Simulation summary

| compound | system | functional | remark | initial-state adsorption energy E_ads (negative values indicate binding) [eV] |
|---|---|---|---|---|
| unpassivated AlN(10-10) surface | etch step *AlCl2 + Cl2(g) → *AlCl2-Cl + Cl (on 1 Al and 1 N) (Cl2 splitting its Cl-Cl bond; once the site has reacted with 2 Cl2), 0.93 nm² cell | rev-vdW-DF2//r²SCAN+rVV10 | not checked against measurements | -1.19 |